Simulation summary

Calculations on K2TaNbO6 in Fm-3m, #225 with DFT-PBE yield a volume of 13.0 Å³/atom. With PET-OMAD-S (machine-learned potential), we obtain for VWCP in R3m, #160 a lowest optical phonon at the zone centre (negative if imaginary) of 200.0 cm⁻¹. With DFT-r2SCAN, we obtain for cesium thallium trichloride (CsTlCl3) in Fm-3m, #225 (+2% uniaxial strain along [110], other dimensions held) a hole mass (harmonic mean over directions) of 0.595 m_e, an energy relative to the unstrained cell of 0.825 meV/atom and a uniaxial stress, positive in tension of 0.528 GPa. With DFT-PBEsol, we obtain for In2GaP3 in I-4m2, #119 (-3% biaxial strain in the (110) plane, other dimensions held) (remark: without LO-TO splitting) a highest zone-center phonon frequency of 364 cm-1.